Simulation summary

We ran r2SCAN+rVV10 on the reaction Si-O + NH3 → Si-NH2 + H-O of one molecule with one Si-O bond in Al2SiO5 (amorphous) (at one 1.61 Å bond of the attacked SiO4 unit, selected for low transition-state energy, the leaving O bridging 1 Si and 1 Al at an angle of 122°) (remark: a learned potential made the glass; other bonds change too) and found that its zero-point correction to the energy of the molecule beside the bond before it reacts (relative to the free gas and the empty glass) is 0.16 eV.